Computed values

When MoMn$_{2}$P (Cmcm, No. 63) is calculated with r2SCAN, the Mo 4d PDOS at E$_{F}$ (states/eV/Mo atom) is 0.78, the Mn 3d PDOS at E$_{F}$ (states/eV/Mn atom) is 0.66 and the P 3p PDOS at E$_{F}$ (states/eV/P atom) is 0.13.